With PET-OMat-S (machine-learned potential), we obtain for Hf2InGa [Amm2, orthorhombic] a G_VRH of 48.85 GPa, a Young's modulus (Voigt–Reuss–Hill average) of 126.7 GPa, a Poisson's ratio (Voigt–Reuss–Hill average) of 0.297, a polycrystalline P-wave velocity of 3.923 km s⁻¹, a transverse elastic wave velocity in the polycrystal of 2.108 km s⁻¹ and a Θ_D (elastic) of 256.3 K.
Calculations on PtPdSi [F-43m] with MACE-MPA-0 (machine-learned potential) yield a G_VRH of 48.81 GPa, a Young's modulus (Voigt–Reuss–Hill average) of 133.3 GPa, a single-crystal elastic constant C11 of 234.2 GPa, a single-crystal elastic constant C12 of 130.7 GPa, a single-crystal elastic constant C44 of 46.96 GPa and a Poisson's ratio (Voigt–Reuss–Hill average) of 0.365.
Calculations on MgAg2Cu [I4/mmm, tetragonal] with EAM (force field) yield a G_VRH of 18.75 GPa, a Young's modulus (Voigt–Reuss–Hill average) of 52.93 GPa, a single-crystal elastic constant C11 of 108.5 GPa, a single-crystal elastic constant C12 of 104.2 GPa, a single-crystal elastic constant C13 of 88.13 GPa and a single-crystal elastic constant C33 of 117.0 GPa.
Calculations on V3GaC2 [P63/mmc] with PET-OMAD-S (machine-learned potential) yield a G_VRH of 121.0 GPa, a Young's modulus (Voigt–Reuss–Hill average) of 299.9 GPa, a single-crystal elastic constant C11 of 338.7 GPa, a single-crystal elastic constant C12 of 96.71 GPa, a single-crystal elastic constant C13 of 136.8 GPa and a single-crystal elastic constant C33 of 310.5 GPa.
Calculations on Zr2Pd3Ag [P4mm] with MACE-MPA-0 (machine-learned potential) yield a G_VRH of 49.15 GPa, a Young's modulus (Voigt–Reuss–Hill average) of 132.1 GPa, a single-crystal elastic constant C11 of 168.9 GPa, a single-crystal elastic constant C12 of 135.8 GPa, a single-crystal elastic constant C13 of 104.3 GPa and a single-crystal elastic constant C33 of 253.0 GPa.
With PET-OMat-S (machine-learned potential), we obtain for NbTa4Mo [P3m1, trigonal] a G_VRH of 31.97 GPa, a Young's modulus (Voigt–Reuss–Hill average) of 90.87 GPa, a single-crystal elastic constant C11 of 230.8 GPa, a single-crystal elastic constant C12 of 172.7 GPa, a single-crystal elastic constant C13 of 174.2 GPa and a single-crystal elastic constant C33 of 223.3 GPa.
Calculations on NbVRuC [P-3m1, trigonal] with MACE-MPA-0 (machine-learned potential) yield a G_VRH of 72.04 GPa, a Young's modulus (Voigt–Reuss–Hill average) of 195.2 GPa, a single-crystal elastic constant C11 of 336.7 GPa, a single-crystal elastic constant C12 of 160.8 GPa, a single-crystal elastic constant C13 of 158.3 GPa and a single-crystal elastic constant C33 of 385.8 GPa.
With MACE-MPA-0 (machine-learned potential), we obtain for MgZnSe2 [P3m1, trigonal] a G_VRH of 19.84 GPa, a Young's modulus (Voigt–Reuss–Hill average) of 52.53 GPa, a single-crystal elastic constant C11 of 78.99 GPa, a single-crystal elastic constant C12 of 39.51 GPa, a single-crystal elastic constant C13 of 30.53 GPa and a single-crystal elastic constant C33 of 87.71 GPa.